compound & case & theory & remark & result \\
\hline
5-layer stack of WS2 in AbA CaC BcB CbC BaB stacking & sites lettered from the bottom, anions in capitals & r²SCAN+rVV10 & not checked against measurements & difference in mean electrostatic potential at the atomic sites (layer 2 minus layer 1, counted from the bottom) 61.0 mV; areal density of electrons transferred upward from layer 1 to layer 2 -1.72 ×10¹² cm⁻²; difference in mean electrostatic potential at the atomic sites (layer 3 minus layer 2, counted from the bottom) 55.1 mV; areal density of electrons transferred upward from layer 2 to layer 3 -1.68 ×10¹² cm⁻²; difference in mean electrostatic potential at the atomic sites (layer 4 minus layer 3, counted from the bottom) -0.4 mV; areal density of electrons transferred upward from layer 3 to layer 4 0.01 ×10¹² cm⁻² \\
6-layer stack of H-MoTe2 in AbA BcB CaC AbA BcB CaC stacking & sites lettered from the bottom, anions in capitals & r²SCAN+rVV10 & not checked against measurements & difference in mean electrostatic potential at the atomic sites (layer 2 minus layer 1, counted from the bottom) -44.8 mV; areal density of electrons transferred upward from layer 1 to layer 2 1.44 ×10¹² cm⁻²; difference in mean electrostatic potential at the atomic sites (layer 3 minus layer 2, counted from the bottom) -53.1 mV; areal density of electrons transferred upward from layer 2 to layer 3 1.57 ×10¹² cm⁻²; difference in mean electrostatic potential at the atomic sites (layer 4 minus layer 3, counted from the bottom) -53.4 mV; areal density of electrons transferred upward from layer 3 to layer 4 1.58 ×10¹² cm⁻² \\
4-layer stack of BN in Ab Ca Ab Bc stacking & sites lettered from the bottom, anions in capitals & r²SCAN+rVV10 & not checked against measurements & difference in mean electrostatic potential at the atomic sites (layer 2 minus layer 1, counted from the bottom) -90.4 mV; areal density of electrons transferred upward from layer 1 to layer 2 2.98 ×10¹² cm⁻²; difference in mean electrostatic potential at the atomic sites (layer 3 minus layer 2, counted from the bottom) 119.8 mV; areal density of electrons transferred upward from layer 2 to layer 3 -3.23 ×10¹² cm⁻²; difference in mean electrostatic potential at the atomic sites (layer 4 minus layer 3, counted from the bottom) 94.0 mV; areal density of electrons transferred upward from layer 3 to layer 4 -2.94 ×10¹² cm⁻² \\
4-layer MoSe2 with AbA CaC AcA CaC stacking & sites lettered from the bottom, anions in capitals & rev-vdW-DF2 with spin-orbit coupling & not checked against measurements & difference in mean electrostatic potential at the atomic sites (layer 2 minus layer 1, counted from the bottom) 61.5 mV; difference in mean electrostatic potential at the atomic sites (layer 3 minus layer 2, counted from the bottom) 0.6 mV; difference in mean electrostatic potential at the atomic sites (layer 4 minus layer 3, counted from the bottom) -9.5 mV \\
a 3-layer stack of GaS in AbbA BccB CbbC stacking & sites lettered from the bottom, anions in capitals & optB86b-vdW & not checked against measurements & difference in mean electrostatic potential at the atomic sites (layer 2 minus layer 1, counted from the bottom) -8.6 mV; difference in mean electrostatic potential at the atomic sites (layer 3 minus layer 2, counted from the bottom) -6.6 mV \\
stack of α-In2Se3-type In2S3 (fourfold side up), α-In2Se3-type In2S3 (fourfold side down) and α-In2Se3-type In2S3 (fourfold side down) (bottom to top) in AcBbA BcCaB CaAbC stacking & sites lettered from the bottom, anions in capitals & DFT (LDA) & not checked against measurements; rough, as the gap is nearly or fully closed & difference in mean electrostatic potential at the atomic sites (layer 2 minus layer 1, counted from the bottom) 129.7 mV; difference in mean electrostatic potential at the atomic sites (layer 3 minus layer 2, counted from the bottom) -1242.0 mV \\
3-layer stack of MoSi2N4 in AbBcBbA BcCaCcB CaAbAaC stacking & sites lettered from the bottom, anions in capitals & rev-vdW-DF2 with spin-orbit coupling & not checked against measurements & difference in mean electrostatic potential at the atomic sites (layer 2 minus layer 1, counted from the bottom) 136.8 mV; difference in mean electrostatic potential at the atomic sites (layer 3 minus layer 2, counted from the bottom) 131.7 mV \\
3-layer stack of GaSe in AbbA BaaB AbbA stacking & sites lettered from the bottom, anions in capitals & DFT (LDA) & not checked against measurements & difference in mean electrostatic potential at the atomic sites (layer 2 minus layer 1, counted from the bottom) 9.2 mV; difference in mean electrostatic potential at the atomic sites (layer 3 minus layer 2, counted from the bottom) -9.2 mV \\
5-layer MoS2 with AbA BcB AbA CaC AcA stacking & sites lettered from the bottom, anions in capitals & rev-vdW-DF2 with spin-orbit coupling & not checked against measurements & difference in mean electrostatic potential at the atomic sites (layer 2 minus layer 1, counted from the bottom) -51.0 mV; difference in mean electrostatic potential at the atomic sites (layer 3 minus layer 2, counted from the bottom) 61.4 mV; difference in mean electrostatic potential at the atomic sites (layer 4 minus layer 3, counted from the bottom) 61.5 mV; difference in mean electrostatic potential at the atomic sites (layer 5 minus layer 4, counted from the bottom) -9.0 mV \\
a 6-layer stack of WSe2 in AbA BcB CaC AbA BcB CaC stacking & sites lettered from the bottom, anions in capitals & HSE06 on r²SCAN+rVV10 geometries & not checked against measurements & difference in mean electrostatic potential at the atomic sites (layer 2 minus layer 1, counted from the bottom) -37.5 mV; difference in mean electrostatic potential at the atomic sites (layer 3 minus layer 2, counted from the bottom) -46.2 mV; difference in mean electrostatic potential at the atomic sites (layer 4 minus layer 3, counted from the bottom) -46.4 mV; difference in mean electrostatic potential at the atomic sites (layer 5 minus layer 4, counted from the bottom) -46.6 mV; difference in mean electrostatic potential at the atomic sites (layer 6 minus layer 5, counted from the bottom) -52.7 mV \\
4-layer stack of InSe in AbbA CaaC BccB CbbC stacking & sites lettered from the bottom, anions in capitals & r²SCAN+rVV10 & not checked against measurements & difference in mean electrostatic potential at the atomic sites (layer 2 minus layer 1, counted from the bottom) 15.2 mV; areal density of electrons transferred upward from layer 1 to layer 2 -0.42 ×10¹² cm⁻²; difference in mean electrostatic potential at the atomic sites (layer 3 minus layer 2, counted from the bottom) 0.8 mV; areal density of electrons transferred upward from layer 2 to layer 3 -0.30 ×10¹² cm⁻²; difference in mean electrostatic potential at the atomic sites (layer 4 minus layer 3, counted from the bottom) -15.0 mV; areal density of electrons transferred upward from layer 3 to layer 4 0.14 ×10¹² cm⁻² \\
3-layer stack of WSi2N4 in AbBcBbA BaAcAaB AbBcBbA stacking & sites lettered from the bottom, anions in capitals & optB86b-vdW & not checked against measurements & difference in mean electrostatic potential at the atomic sites (layer 2 minus layer 1, counted from the bottom) 5.3 mV; difference in mean electrostatic potential at the atomic sites (layer 3 minus layer 2, counted from the bottom) -5.3 mV \\